Simulation summary

| Formula | Case | Functional | Remark | Result |
|---|---|---|---|---|
| bare β-Ga2O3(010) surface | reaction MoO2Cl2 → MoO2Cl* + Cl* (dissociative adsorption), in-plane supercell area 1.37 nm² | r2SCAN+rVV10 | - | length of the new Mo-O bond in the product 1.80 Å; length of the new Cl-Ga bond in the product 2.26 Å |
| SiGe:Ga (F-43m, N_Ga = 2.2×10²⁰ cm⁻³, 0.926% of Ge sites) | ordered alloy, neutral dopants in a periodic supercell, undoped r2SCAN lattice parameters, without SOC | TASK on r2SCAN geometries | not checked against measurements | Fermi level below the valence band edge 0.149 eV; Fermi level below the conduction band edge 1.228 eV |